Compound, Symmetry, Theory, Mean electron mass [m_e]
Ce2CaPN5, "I4/mcm, no. 140", r2SCAN, 9.70
AmAl2Si2O8, "P-3c1, no. 165", r2SCAN, 0.45
Ca3LiSbO6, "R-3c, no. 167", r2SCAN, 0.47
CsKTlCl3 (cesium potassium thallium chloride), "P2_1/m, no. 11", r2SCAN+rVV10, 1.60
Li4Mn3SbP4O16, "P1, no. 1", r2SCAN+U, 12.00
WMn2P12 (tungsten manganese phosphide), "C2/c, no. 15", r2SCAN, 0.76
NiC8H12S4, P-1, r2SCAN+rVV10, 2.40
La3BiO3 (lanthanum bismuth oxide), "C2/m, no. 12", r2SCAN, 1.30